CoFeMn2 (space group #99) | PBE | electronic density of states near the Fermi level (within about 0.2 eV): 0.948 states/eV per atom | mean magnitude of the group velocity on the Fermi surface: 1.898 10⁵ m/s | spin polarization ratio near the Fermi energy: 55.80 % | maximum atom-resolved spin moment: 2.588 Bohr magnetons
CHfNTi (space group #123), +1.5% biaxial strain in the (001) plane | r2SCAN | electronic density of states near the Fermi level (within about 0.2 eV): 0.284 states/eV per atom | mean magnitude of the group velocity on the Fermi surface: 6.943 10⁵ m/s
Ti4VCN4 (space group Immm), -1.5% biaxial strain in the (001) plane | PBE | electronic density of states near the Fermi level (within about 0.2 eV): 0.444 states/eV per atom
Zr2TiN (space group P63/mmc) | PBE | electronic density of states near the Fermi level (within about 0.2 eV): 0.889 states/eV per atom
Pt (space group Fm-3m) | rSCAN | electronic density of states near the Fermi level (within about 0.2 eV): 1.781 states/eV per atom | mean magnitude of the group velocity on the Fermi surface: 4.256 10⁵ m/s
BiCeCu (space group #216), on the lattice of CePdBi | PBEsol | electronic density of states near the Fermi level (within about 0.2 eV): 2.670 states/eV per atom | mean magnitude of the group velocity on the Fermi surface: 0.921 10⁵ m/s | spin polarization ratio near the Fermi energy: 59.93 % | maximum atom-resolved spin moment: 0.525 Bohr magnetons
ordered Ta0.5Nb0.5Ru (space group #123), +3% biaxial strain in the (100) plane | PBEsol | electronic density of states near the Fermi level (within about 0.2 eV): 0.892 states/eV per atom | average in-plane normal stress (+ tensile, − compressive): 12.69 GPa
Nb2W (space group #164), +1% biaxial strain in the (0001) plane | PBEsol | electronic density of states near the Fermi level (within about 0.2 eV): 0.869 states/eV per atom | energy relative to the unstrained structure: 2.310 meV per atom | average in-plane normal stress (+ tensile, − compressive): 2.293 GPa